Computed values

r2SCAN+rVV10 run on hafnium zirconium selenide (HfZr3Se8) (P-3m1), under biaxial strain of +1.6% in the (0001) plane finished: energy relative to the unstrained cell = 5.555 meV/atom, mean in-plane stress, positive in tension = 2.124 GPa
PBEsol run on HgSiCS (P3m1) (remark: without LO-TO splitting) finished: top optical phonon = 647 cm⁻¹
LDA run on tungsten molybdenum sulfide (WMoS4), sheet finished: lowest optical phonon at the zone centre (negative if imaginary) = 146.0 cm⁻¹
r2SCAN run on In5P2AsSb2 (Cm) finished: lattice constant a = 22.77 Å, lattice constant b = 4.386 Å, lattice constant c = 6.203 Å, density = 5.318 g/cm³, mean distance to the nearest neighbour = 2.629 Å, β of the conventional cell = 105.8 °
PBEsol+U run on potassium lithium vanadium sulfide (K2LiVS4) (Fddd) finished: hole mass (harmonic mean over directions) = 1.949 m_e
PBEsol run on ScAl3O6 (R3) finished: energy of formation = -3.2 eV per atom
PBEsol run on rhombohedral Sb (R-3m), +1% biaxial strain in the (0001) plane (remark: doubtful) finished: density of states within about 0.2 eV of the Fermi level = 0.087 states/eV per atom
optB86b-vdW run on tungsten vanadium selenide (WVSe4) (P-6m2) finished: density of states within about 0.2 eV of the Fermi level = 0.293 states/eV per atom, spin polarisation near the Fermi level = -28.36 %, largest spin moment on one atom = 0.807 μB